Calculated properties

[r2SCAN on HSE06 geometries] magnesium oxide (MgO), lead-for-magnesium substitution, charge +1, spin 1/2, about Oh symmetry, nucleus: Mg with 6 O at 2.06 to 2.16 Å, 3.06 Å from the atom with the most spin, mean of 12 alike (remark: the isotropic part lacks core polarization): isotropic hyperfine constant a(²⁵Mg) = 0.60 MHz, axial component b of the ²⁵Mg hyperfine tensor (A_∥ = A_iso + 2b) = -0.06 MHz